Bi2SeS2 in R-3m, (0001) surface by r2SCAN+rVV10 => surface formation energy 0.1 J m-2
HgMgTe<sub>4</sub>Zn<sub>2</sub> in I-42m, #121, (110) surface by r2SCAN+rVV10 => surface formation energy 0.4 J m-2
TiV<sub>5</sub> in C2/m, #12, (11-2) surface by DFT (r2SCAN) => surface formation energy 2.3 J m-2
Cl<sub>2</sub>GeI<sub>2</sub> in C2/c, #15, (11-1) surface by r2SCAN+rVV10 => surface formation energy 0.1 J m-2
S<sub>2</sub>SeY<sub>2</sub> in Pnma, #62, (301) surface by r2SCAN+rVV10 => surface formation energy 0.9 J m-2
perovskite CrO<sub>3</sub>Tl, (140) surface by DFT (r2SCAN) => surface formation energy 0.8 J m-2
AlGaS<sub>4</sub>Zn in I-4, #82, (103) surface by DFT (r2SCAN) => surface formation energy 0.7 J m-2
Na2MnSnS4 in I-4, (123) surface by DFT (r2SCAN) (remark: may be polar) => surface formation energy 0.5 J m-2
GeHf<sub>2</sub>O<sub>8</sub>Zr in I-42m, #121, (105) surface by r2SCAN+rVV10 => surface formation energy 1.9 J m-2
Li<sub>3</sub>Ni<sub>4</sub>O<sub>8</sub>Sb in C2/m, #12, (11-1) surface by DFT (r2SCAN) (remark: may be polar) => surface formation energy 1.1 J m-2
AgHg<sub>2</sub>InSe<sub>4</sub> in I-42m, #121, (101) surface by r2SCAN+rVV10 (remark: perhaps lowered by a distortion) => surface formation energy 0.3 J m-2
ordered TeBrCl in P1, #1, (01-2) surface by r2SCAN+rVV10 => surface formation energy 0.2 J m-2
In2GeSe in P-4m2, (113) surface by DFT (r2SCAN) => surface formation energy 0.5 J m-2
CaGe<sub>2</sub>Ni<sub>2</sub> in I4/mmm, #139, (105) surface, ISPIN = 1 by DFT (PBEsol) => surface formation energy 1.2 J m-2
dipotassium tetrathiomolybdate in Pnma, #62, (102) surface by r2SCAN+rVV10 => surface formation energy 0.3 J m-2
Bi<sub>2</sub>O<sub>10</sub>Se<sub>3</sub> in C2/c, #15, (31-1) surface by r2SCAN+rVV10 (remark: perhaps lowered by a distortion) => surface formation energy 0.4 J m-2
CeHf<sub>7</sub>O<sub>16</sub> in P1, #1, (010) surface by DFT (r2SCAN) (remark: may be polar) => surface formation energy 1.5 J m-2
MnNb<sub>8</sub> in I4/mmm, #139, (332) surface by DFT (r2SCAN) => surface formation energy 2.5 J m-2
spinel cadmium manganite, (114) surface by DFT (r2SCAN) => surface formation energy 1.1 J m-2
A15 Cr<sub>3</sub>Ge, (321) surface, ISPIN = 1 by DFT (PBEsol) => surface formation energy 3.0 J m-2
Co<sub>2</sub>RhS<sub>4</sub> in Imma, #74, (110) surface by DFT (r2SCAN) (remark: may be polar) => surface formation energy 0.9 J m-2
CaIr3B2 in P6/mmm, (0001) surface by DFT (r2SCAN) => surface formation energy 2.2 J m-2
MnSe<sub>2</sub>Zn in R3m, #160, (01-15) surface by DFT (r2SCAN) => surface formation energy 0.6 J m-2
C<sub>15</sub>H<sub>8</sub>O<sub>2</sub>NF<sub>3</sub> in Cc, #9, (001) surface by r2SCAN+rVV10 => surface formation energy 0.1 J m-2